Simulation summary

When CuCdVO4 (space group Cmcm) is calculated with r2SCAN meta-GGA, the E_form is -1.8 eV/atom.